| Formula | Space group | Functional | Volume [Å³ per atom] |
|---|---|---|---|
| Cu2CdGeSe2S2 | No. 42 | DFT-PBEsol | 21.0 |